Calculated properties

formula & symmetry & case & method & remark & result \\
\hline
intermetallic Y$_3$Co$_7$Cu$_2$ & R-3m & - & MACE-MPA-0 (machine-learned potential) & - & C$_{44}$ 34.39 GPa; VRH Poisson's ratio 0.359; v$_L$ (polycrystal) 4.704 km/s; transverse sound velocity v$_t$ of the polycrystalline aggregate 2.207 km/s; Debye characteristic temperature from elastic data 300.8 K \\
intermetallic Pd$_2$PtNi$_3$ & R-3m & - & EAM (force field) & without LO-TO splitting & ω$_{max}$(Γ) 269 1/cm \\
GeFBr & C2/m & - & r2SCAN+rVV10 & - & directionally averaged hole effective mass (harmonic mean) 0.875 m0 \\
Sr2Ag2SeTeF2 & Cmm2 & - & r2SCAN & - & directionally averaged hole effective mass (harmonic mean) 0.589 m0; relative energy vs. P4mm ordering 2.000 meV atom⁻¹ \\
Pb$_6$SSe$_4$Te & P3m1 & - & LDA & doubtful & electron effective mass m* 0.13 m0 \\
Al$_3$Te$_2$Se$_2$ & C2/m & -0.75% biaxial strain parallel to (100) & r2SCAN & - & mean atomic volume 23.4 Å³/atom \\
C$_{12}$H$_{10}$Cl$_2$CdN$_2$O$_4$ & P-1 & - & r2SCAN+D3(BJ) & - & formation enthalpy -0.46 eV atom⁻¹ \\
NO$_2$ & P2$_1$/c & - & rev-vdW-DF2 & - & theoretical E$_g$ 2.50 eV \\
magnesium indium germanide Mg$_3$In$_2$Ge$_3$ & Immm & - & WC & doubtful: it includes the strain energy of another functional's geometry & formation enthalpy -0.07 eV atom⁻¹ \\
intermetallic BaAu$_2$ & P6/mmm & lattice parameters set to BaGe$_2$ values & r2SCAN & - & average distance from each atom to its closest neighbor 2.912 angstrom; mean distance between the gold site and the 3 closest atoms 2.588 angstrom \\
intermetallic AgIrPt$_4$Al$_8$ & P2/m & - & HSE06 & - & theoretical E$_g$ 0.00 eV \\
CO$_2$ phase I & - & at a pressure of 2 GPa & MS2 & - & electron effective mass m* 0.71 m0 \\